## gas-phase reaction [ZrH4]2 → 2 ZrH4
a collision-limit estimate on ωB97M-V//PBE0-D3(BJ) results
remark: not checked against measurements
common logarithm of an upper bound on the high-pressure-limit rate constant in s⁻¹ at 200 °C: -2.4
common logarithm of an upper bound on the high-pressure-limit rate constant in s⁻¹ at 300 °C: 0.9
common logarithm of an upper bound on the high-pressure-limit rate constant in s⁻¹ at 400 °C: 3.1

## Hf0.25Zr0.75O2:Ge (6.25 cat%) in the monoclinic P21/c phase, zero external stress, random alloy modelled by one Zr23Hf7Ge2O64 SQS
DFT-r2SCAN results
remark: not checked against measurements
shortest cell edge in the pseudocubic setting: 5.130 Å
intermediate-length cell edge in the pseudocubic setting: 5.152 Å
longest cell edge in the pseudocubic setting: 5.358 Å

## hydroxylated α-cristobalite SiO2(101) with 4.9 single silanols per nm², reaction O-WCl4* + H2O → O-WCl3(OH)* + HCl (co-reactant's ligand exchange; following O-H* + WCl5 → O-WCl4* + HCl; the grafted W is bonded to one O and one OH of the surface), 1.63 nm² supercell
HSE06-D3(BJ)//r2SCAN+rVV10 with a ωB97M-V cluster correction results
remark: r2SCAN+rVV10 missed its lab check on barriers; the saddle may be that of another motion
activation barrier from the adsorbed state: 1.11 eV
transition-state energy relative to the separated reactants: -0.21 eV
reverse barrier from the adsorbed products: 0.01 eV
overall energy barrier including desorption (largest rise from any state to a later one): 1.44 eV

## InGaZnO4 in P2/m, N on O's site next to Zn on Ga's site, Ga and Zn ordered in rows, charge +1, spin 1/2, on the O site with 2 Ga and 2 Zn at a mean 1.99 Å, about Cs symmetry, nucleus: In with 5 O at 2.10 to 2.17 Å, 4.1 Å from the atom with the most spin, mean of 2 alike
DFT-HSE06 results
remark: this charge is never the stable one; the isotropic part lacks core polarization
principal ¹¹⁵In hyperfine coupling constant of smallest magnitude: -5.32 MHz
intermediate-magnitude principal value of the ¹¹⁵In hyperfine tensor: -7.22 MHz
¹¹⁵In HFC tensor principal value of greatest magnitude: -7.31 MHz

## single Hf atom on freestanding pristine monolayer 1T-PtS2, at its adsorption site
r2SCAN+rVV10 results
remark: this method missed its lab check
absolute out-of-plane displacement from the sheet mid-plane: 1.35 Å

## gas-phase reaction NH3 → NH2 + H
a collision-limit estimate on r2SCAN-D4//PBE0-D3(BJ) with Lindemann falloff results
remark: not checked against measurements
log10 of the upper-bound rate coefficient in s⁻¹ (300 °C, 100 Pa N2 buffer gas): -28.1

## clean (111) surface of copper, reaction BuCHCH2 → C6H11* + H* (by C-H scission; BuCHCH2 = 1-hexene), surface cell area 0.88 nm²
r2SCAN+rVV10 results
Bader charge of the reacting Cu atom at the transition state: 0.15 e
Bader charge of the reacting C atom at the transition state: -0.09 e
Bader charge of the reacting H atom at the transition state: -0.14 e

## nickel monosilicide in Pnma, Al_Si defect, MnP structure, 96-atom host supercell
DFT-r2SCAN results
intermediate eigenvalue of the elastic dipole tensor: 1.5 eV
highest eigenvalue of the force-dipole tensor: 2.1 eV

## non-crystalline Si3N4 with 4.3 surface NH2 and 4.3 surface NH per square nanometer, reaction triazole → C2H2N3* + H* (by N-H scission, opening one of the surface's Si-N bonds; triazole = 1,2,4-triazole), 1.16 nm² surface unit cell, gas-phase pressure of 10 Pa
transition-state theory on ωB97M-V//r2SCAN+rVV10 results
remark: r2SCAN+rVV10 missed its lab check on sticking probabilities; a lower path may exist; an unconfirmed saddle; its edge-sharing tetrahedra may be unusually reactive; one patch of a glass that a learned potential made; the slab has a lower form; with estimated vibrations
Arrhenius activation energy for reaction from the adsorbed state (250 °C): 0.93 eV
decadic logarithm of the rate coefficient in s⁻¹ for reaction out of the adsorbed state at 250 °C: 3.4
log10 of the rate constant of the reverse reaction in s⁻¹ at 250 °C: 5.4
log₁₀ of the forward reaction rate per surface site (s⁻¹) at 250 °C, back reaction ignored: 0.4

## Rh in Fm-3m, In on Rh's site
PBEsol + defect scattering theory results
residual resistivity per atomic percent in the dilute limit: 3.22 μΩ cm per at.%

## wurtzite aluminum nitride, C_N defect, charge +2, spin 1/2, about Cs symmetry, nucleus: C with 1 N at 1.59 Å and 4 Al at 1.95 to 2.30 Å, part of the defect and with the most spin
PBEsol on HSE06 geometries results
remark: this charge is never the stable one; the ground state is unsure
isotropic ¹³C hyperfine coupling constant: 38.2 MHz
b(¹³C) (where A∥ = a + 2b): 49.4 MHz
N↑ − N↓ in the atom's Voronoi cell: 0.540 electrons

## zinc telluride in F-43m, Ga_Zn at the (111) CTB, rotation twin, q = +1
PBEsol on r2SCAN geometries results
remark: not checked against measurements
dopant segregation energy at the site closest to the fault plane, taken from the side of the polar fault with the lower dopant energy, negative values meaning segregation is favored: -0.003 eV

## gaseous RhH(PF3), name: hydrido(trifluorophosphine)rhodium
binary-encounter-Bethe (BEB) theory on Hartree-Fock orbitals with an ωB97M-V threshold results
remark: not checked against measurements; Hartree-Fock's electronic state may differ from DFT's
maximum total ionisation cross section by electron impact: 11.4 Å²
incident electron energy at maximum ionization cross section: 94 eV

## the reaction Ru(tmm)(CO)3* → Ru(CH2C(CH)CH2)(CO)3* + H* on Ru(0001) precovered with 10.1 H per nm², 1.59 nm² cell, tmm: trimethylenemethane
optB88-vdW//rev-vdW-DF2 results
remark: the same calculation in rev-vdW-DF2 missed its lab check on clean surfaces' barriers; an adsorbed state may be short-lived; the search may have missed a lower arrangement of the layer
intrinsic activation energy of the surface step, from the adsorbed reactant: 0.29 eV

## organosilicate glass (SiCOH) with CH2 as a quarter of its bridges (modelled as Si32C16O48H32), reaction Si-C + H2O → Si-OH + H-C of one molecule with one Si-C bond, at one 1.87 Å bond picked for a low product, with the attacked Si bonded to 2 O and 2 C, and the leaving C to 2 H and 2 Si at angles of 107°, 111° and 116° to the bond
r2SCAN+rVV10 results
remark: this method missed its lab check on reaction energies; the glass is a bond-switching model
E(product) − E(empty glass) − E(free molecule): -1.22 eV

## transition state for H penetration into the Ir(111) surface, most weakly bound H adatom at a coverage of 10.3 atoms/nm² (6 per cell), the rest remaining adsorbed, between its most stable surface site and its most stable subsurface site within 2.15 Å of the surface
rev-vdW-DF2 results
remark: the saddle leads to a state with another adatom moved
lower of the two H vibrational frequencies perpendicular to the path (host atoms fixed): 959 cm-1
wavenumber ν̃ of the higher of two localised H modes across the path in a static lattice: 1631 cm-1